First-principles data

According to r2SCAN meta-GGA, a Ga atom (bonded to 4 O; 3.00 Å from the defect) at interstitial H (charge -1; as H on metal; nearest metals Zn at 1.6 Å, Zn at 1.8 Å, Ga at 3.0 Å, Zn at 3.4 Å and Zn at 3.4 Å) in amorphous InGaZnO4 generated with a cooling rate of 3 K/ps (remark: such values missed their lab check; a learned potential made the glass; usually not the lowest form at this charge; includes a lasting rearrangement of the glass) has a C_Q (e²qQ/h) of ⁷¹Ga of -19.4 MHz and an electric-field-gradient (EFG) asymmetry η of 0.65.